compound & space group & system & theory & remark & surface energy [J/m2] \\
\hline
(0001) Cu3Al surface & P63/mmc & 8.4 Å thin film & WC & doubtful: it includes the strain energy of another functional's geometry & 1.53 \\
(110) MgC2 surface & P42/mnm & 13.9 Å thin film & r2SCAN+rVV10 & - & 0.93 \\
(100) CaRuIrSi2 surface & I-4m2 & 8.2 Å thin film & PBEsol & - & 2.15 \\
(111) Sc2Ni6B surface & Fm-3m & 4.3 Å thin film & PET-OMat-S (machine-learned potential) & - & 1.66 \\
(101) Gd2CoAl4Ge2 surface & I4/mmm & 8.0 Å thin film & HSE12s & doubtful: it includes the strain energy of another functional's geometry & 1.33 \\
(110) IrPdCuGa surface & F-43m & 10.6 Å thin film & r2SCAN+SOC & doubtful: it includes the strain energy of another functional's geometry & 1.75 \\
BaPd2Ga & P63/mmc & (10-10) surface, 3.8 Å film & HISS & doubtful: it includes the strain energy of another functional's geometry & 1.06 \\
(100) Fe2Al surface & I4/mmm & 5.7 Å thin film & MEAM (force field) & - & 2.18 \\
Y3Sc2InN6 & C2/m & (100) surface, 10.0 Å film & HSE12 & doubtful: it includes the strain energy of another functional's geometry & 2.51 \\
(010) Na6MgSn2 surface & C2/m & 10.9 Å thin film & LDA & doubtful: it includes the strain energy of another functional's geometry & 0.39 \\
Nb5Te4 & I4/m & (101) surface, 10.3 Å film & LDA & doubtful: it includes the strain energy of another functional's geometry & 1.40 \\
(100) HfB surface & Cmcm & 10.5 Å thin film & PET-OMat-S (machine-learned potential) & - & 2.74 \\
(111) Fr2WBr6 surface & Fm-3m & 12.3 Å thin film & PBEsol & - & 0.08 \\
(010) Ba2CaTaO6 surface & C2/m & 8.9 Å thin film & WC & doubtful: it includes the strain energy of another functional's geometry & 1.07 \\
(110) Co4PdNi surface & Amm2 & 4.3 Å thin film & r2SCAN & doubtful: it includes the strain energy of another functional's geometry & 2.22 \\
(001) Cu2ZrS3 surface & C2/m & 19.2 Å thin film & PBEsol & - & 0.47 \\